DFT results

## Hf2P3I3 in Pm
r2SCAN+D3(BJ) results
volume: 26.7 Å³ per atom

## Sr3Co2Au6Sn3 in C2/m
DFT-PBE results
volume: 23.4 Å³ per atom

## Sc2AlN3 in I4/mmm
SevenNet-l3i5 (machine-learned potential) results
volume: 10.7 Å³ per atom

## SnHg4GeSe8 in C2, +3.6% [010] uniaxial strain
DFT-r2SCAN results
volume: 28.6 Å³ per atom